Calculated properties

| crystal | space group | method | result |
|---|---|---|---|
| LaMg2PtGe | I4mm | DFT (r2SCAN) | states at Fermi level with spin-orbit coupling 0.36 per eV per atom |
| Pd4SbAs | Cmc21, #36 | DFT (r2SCAN) | states at Fermi level with spin-orbit coupling 0.27 per eV per atom |
| Mg3Pt12Ge (magnesium platinum germanide) | P4/mmm, #123 | DFT (r2SCAN) | states at Fermi level with spin-orbit coupling 0.86 per eV per atom |
| Ac2PaN4 (actinium protactinium nitride) | Pbam, #55 | DFT (r2SCAN) | states at Fermi level with spin-orbit coupling 0.69 per eV per atom |
| La2Pt3AgAs4 (lanthanum platinum silver arsenide) | P-4m2, #115 | DFT (r2SCAN) | states at Fermi level with spin-orbit coupling 0.27 per eV per atom |
| LiBa2Ag3Sb4 (lithium barium silver antimonide) | P-4m2, #115 | r2SCAN+rVV10 | states at Fermi level with spin-orbit coupling 0.31 per eV per atom |
| NiIr3Ge4 | Pm | DFT (r2SCAN) | states at Fermi level with spin-orbit coupling 0.31 per eV per atom |
| V-W-Mo compound VW5Mo2 | I4/mmm, #139 | DFT (r2SCAN) | states at Fermi level with spin-orbit coupling 0.41 per eV per atom |
| Pt-Zn-Sn compound Pt8Zn2Sn | C2/m, #12 | DFT (r2SCAN) | states at Fermi level with spin-orbit coupling 0.55 per eV per atom |
| VWPt6 | P-6m2 | DFT (r2SCAN) | states at Fermi level with spin-orbit coupling 0.56 per eV per atom; cohesive energy with spin-orbit coupling 5.75 eV/atom |
| Y6SbAs2Se3 | C2/m | r2SCAN+rVV10 | states at Fermi level with spin-orbit coupling 0.34 per eV per atom |
| Mg-V-Rh-Ir compound MgVRhIr | P4mm, #99 | DFT (r2SCAN) | states at Fermi level with spin-orbit coupling 0.62 per eV per atom; cohesive energy with spin-orbit coupling 5.02 eV/atom |